DFT results

Compound & Space group & System & Method & Remark & Result & measured \\
\hline
1T-NbSe2 & - & uniaxial strain ∥ [1-100]: +2.4% & r2SCAN+D3(BJ) & - & cell length a 3.541 Å; lattice parameter c 6.210 Å; calculated density 6.270 g/cm^3; avg. NN distance rNN 2.601 Å; shortest Nb–X distance (X in the first shell) 2.601 Å; longest center-to-vertex distance in the Nb coordination polyhedron 2.612 Å & unstrained NbSe2 (2H, P63/mmc): density 6.3 g/cm³; unstrained NbSe2 (CdI2 type, P-3m1): a = 3.53, c = 6.29 Å (listed with 1050 C) \\
monoclinic Sn4Ge2S3Te3 & Pm & - & PBEsol & - & cell length a 7.190 Å; b 4.159 Å; lattice parameter c 10.41 Å; calculated density 5.863 g/cm^3; avg. NN distance rNN 2.792 Å; β (conventional cell) 90.12 degrees & - \\
cubic sodium lead cobalt hydride (NaPbCoH6) & F-43m & - & r²SCAN & - & cell length a 7.200 Å; calculated density 5.254 g/cm^3; avg. NN distance rNN 1.767 Å & - \\
C10H12O8 & P-1 & at 6 GPa & r2SCAN+D3(BJ) & - & cell length a 4.565 Å; b 6.520 Å; lattice parameter c 8.091 Å; calculated density 1.891 g/cm^3; avg. NN distance rNN 1.162 Å; shortest C–X distance (X in the first shell) 1.078 Å & - \\
rhombohedral Nb2Os3Sn2 intermetallic & R3m & uniaxial strain ∥ [0001]: -2% & r²SCAN & - & cell length a 4.492 Å; lattice parameter c 21.26 Å; calculated density 13.33 g/cm^3; avg. NN distance rNN 2.658 Å; shortest Sn–X distance (X in the first shell) 2.634 Å; longest center-to-vertex distance in the Sn coordination polyhedron 3.311 Å & - \\
monoclinic SnSi4O9 & C2 & at a pressure of 6 GPa & HSE06 & - & cell length a 6.958 Å; b 10.90 Å; lattice parameter c 4.320 Å; calculated density 4.163 g/cm^3; avg. NN distance rNN 1.668 Å; shortest O–X distance (X in the first shell) 1.595 Å & - \\
orthorhombic yttrium iron carbide (Y2FeC) & Immm & antiferromagnetic order between adjacent (001) planes & PBEsol & - & cell length a 3.496 Å; b 3.639 Å; lattice parameter c 12.67 Å; calculated density 5.061 g/cm^3; avg. NN distance rNN 2.110 Å & - \\
monoclinic tin rhenium sulfide (SnReS4) & C2/m & - & r2SCAN+rVV10 & - & cell length a 12.94 Å; b 3.577 Å; lattice parameter c 6.328 Å; calculated density 5.616 g/cm^3; avg. NN distance rNN 2.446 Å; β (conventional cell) 119.0 degrees & - \\
cubic Kr & Im-3m & - & HSE06+D3 & - & cell length a 4.836 Å; calculated density 2.461 g/cm^3; avg. NN distance rNN 4.188 Å & Kr (solid, Fm-3m): density 2.8 g/cm³ (solid) \\
trigonal indium gallium aluminum nitride (InGa2Al3N6) & P3m1 & biaxially strained by -2.25% in the (0001) plane & PBEsol & - & cell length a 3.126 Å; lattice parameter c 15.84 Å; calculated density 5.191 g/cm^3; avg. NN distance rNN 1.909 Å; shortest In–X distance (X in the first shell) 2.055 Å; longest center-to-vertex distance in the In coordination polyhedron 2.160 Å & - \\
orthorhombic Sr2GeO4 & Ama2 & - & r²SCAN & - & cell length a 7.925 Å; b 9.356 Å; lattice parameter c 5.889 Å; calculated density 4.744 g/cm^3; avg. NN distance rNN 1.945 Å & - \\
CaIrO3-type Fe2O3 & - & biaxially strained by -2.4% in the (010) plane & r²SCAN & - & cell length a 2.765 Å; b 9.537 Å; lattice parameter c 7.034 Å; calculated density 5.718 g/cm^3; avg. NN distance rNN 2.000 Å; shortest O–X distance (X in the first shell) 1.990 Å & unstrained Fe2O3 (hematite, R-3c): density 5.26 g/cm³ (specific gravity) \\
orthorhombic InGa4P2As3 & Imm2 & - & HSE06 & - & cell length a 4.003 Å; b 4.012 Å; lattice parameter c 28.46 Å; calculated density 4.944 g/cm^3; avg. NN distance rNN 2.438 Å; shortest Ga–X distance (X in the first shell) 2.393 Å & - \\
hexagonal lithium silver carbide (LiAgC2) & P-6m2 & - & HSE06 & - & cell length a 3.829 Å; lattice parameter c 5.331 Å; calculated density 3.405 g/cm^3; avg. NN distance rNN 1.704 Å; shortest Ag–X distance (X in the first shell) 2.047 Å; longest center-to-vertex distance in the Ag coordination polyhedron 2.047 Å & - \\
tetragonal Hf2Co2Au intermetallic & P4/mbm & - & r²SCAN & - & cell length a 7.010 Å; lattice parameter c 3.177 Å; calculated density 14.29 g/cm^3; avg. NN distance rNN 2.599 Å & - \\
hexagonal Bi2Si3O9 & P63/m & at a pressure of 6 GPa & r²SCAN & - & cell length a 6.698 Å; lattice parameter c 9.192 Å; calculated density 6.008 g/cm^3; avg. NN distance rNN 1.683 Å; shortest O–X distance (X in the first shell) 1.600 Å; longest center-to-vertex distance in the O coordination polyhedron 1.646 Å & - \\
orthorhombic ordered Mg0.75Cd0.25F2 & Cmmm & biaxially strained by -1.5% in the (100) plane & PBEsol & - & cell length a 6.738 Å; b 6.668 Å; lattice parameter c 6.254 Å; calculated density 3.987 g/cm^3; avg. NN distance rNN 2.001 Å; shortest Mg–X distance (X in the first shell) 1.976 Å & - \\
BaPd2As2 & C2/m & at 3 GPa & r²SCAN & doubtful: a label or description may not fit the structure that was computed & cell length a 6.328 Å; b 6.323 Å; lattice parameter c 10.74 Å & - \\
rhombohedral calcium nickel tin carbide (Ca2Ni6SnC) & R-3m & biaxially strained by +1.2% in the (0001) plane & r²SCAN & - & cell length a 5.409 Å; lattice parameter c 17.98 Å; calculated density 6.158 g/cm^3; avg. NN distance rNN 2.159 Å; shortest C–X distance (X in the first shell) 1.893 Å; longest center-to-vertex distance in the C coordination polyhedron 1.893 Å & - \\
monoclinic Ba3Sr2CaPd3Ag3 & C2 & biaxially strained by -2% in the (100) plane & r²SCAN & - & cell length a 10.55 Å; b 11.52 Å; lattice parameter c 6.326 Å; calculated density 5.901 g/cm^3; avg. NN distance rNN 3.020 Å; shortest Ca–X distance (X in the first shell) 3.117 Å & - \\
Ir2NiCuAl6 & Amm2 & at 2.5 GPa & r²SCAN & - & cell length a 4.385 Å; b 4.386 Å; lattice parameter c 13.87 Å; calculated density 8.328 g/cm^3; avg. NN distance rNN 2.535 Å; shortest Ni–X distance (X in the first shell) 2.492 Å & - \\
trigonal Hf2Ni4ZnGa intermetallic & P-3m1 & uniaxial strain ∥ [1-100]: +1.6% & r²SCAN & - & cell length a 4.079 Å; lattice parameter c 7.916 Å; calculated density 10.71 g/cm^3; avg. NN distance rNN 2.486 Å; shortest Ga–X distance (X in the first shell) 2.431 Å; longest center-to-vertex distance in the Ga coordination polyhedron 2.458 Å & - \\
monoclinic NiCu intermetallic & C2 & - & PBEsol & - & cell length a 8.604 Å; b 4.956 Å; lattice parameter c 4.303 Å; calculated density 9.402 g/cm^3; avg. NN distance rNN 2.459 Å; β (conventional cell) 109.7 degrees & - \\
tetragonal silver indium gallium selenide (Ag3InGa2Se6) & I-4 & - & HSE06 & - & cell length a 6.071 Å; lattice parameter c 34.07 Å; calculated density 5.563 g/cm^3; avg. NN distance rNN 2.501 Å & - \\
Eu2O2S & P-3m1 & - & PBEsol & - & cell length a 3.843 Å; lattice parameter c 6.639 Å; calculated density 7.195 g/cm^3; avg. NN distance rNN 2.415 Å & a = 3.869, c = 6.646 Å (powder, XRD pattern fitting), density 7.04 g/cm³ (hexagonal) \\
Cu3Al & P63/mmc & - & r²SCAN & - & cell length a 5.159 Å; lattice parameter c 4.188 Å; calculated density 7.488 g/cm^3; avg. NN distance rNN 2.566 Å & - \\
monoclinic AgCu2In5 intermetallic & Cm & biaxially strained by -0.8% in the (001) plane & r²SCAN & - & cell length a 9.320 Å; b 3.137 Å; lattice parameter c 11.49 Å; calculated density 8.170 g/cm^3; avg. NN distance rNN 2.799 Å; shortest Ag–X distance (X in the first shell) 2.797 Å & - \\
B2 RhAl & Pm-3m & - & r²SCAN & - & cell length a 2.978 Å; calculated density 8.169 g/cm^3; avg. NN distance rNN 2.579 Å; shortest Al–X distance (X in the first shell) 2.579 Å; longest center-to-vertex distance in the Al coordination polyhedron 2.579 Å & a = 2.981 Å (B2), density 8.1 g/cm³ (X-ray) \\
tetragonal barium hafnium lead oxide (BaHfPb2O6) & P4mm & - & HSE06 & - & cell length a 4.185 Å; lattice parameter c 8.475 Å; calculated density 9.245 g/cm^3; avg. NN distance rNN 2.203 Å & - \\
monoclinic TaRh intermetallic & P21/m & - & r²SCAN & - & cell length a 2.832 Å; b 4.582 Å; lattice parameter c 4.911 Å; calculated density 14.91 g/cm^3; avg. NN distance rNN 2.603 Å; β (conventional cell) 97.05 degrees & - \\
NaBe4As3 & R-3m & - & r²SCAN & - & cell length a 3.778 Å; lattice parameter c 31.08 Å; calculated density 3.680 g/cm^3; avg. NN distance rNN 2.320 Å & - \\
PtNi3Ge4 & Pm & +4.5% uniaxial strain along [010] & r²SCAN & - & cell length a 5.310 Å; b 3.675 Å; lattice parameter c 5.857 Å; calculated density 9.613 g/cm^3; avg. NN distance rNN 2.371 Å; shortest Pt–X distance (X in the first shell) 2.436 Å & - \\